Calculated properties

* ordered Mg0.125Hg0.875S0.25Te0.75 (Pm, #6): r²SCAN0 (remark: doubtful: it includes the strain energy of another functional's geometry) energy of mixing from Mg4STe3 and Hg4STe3 in the R3m structure -25.82 meV/atom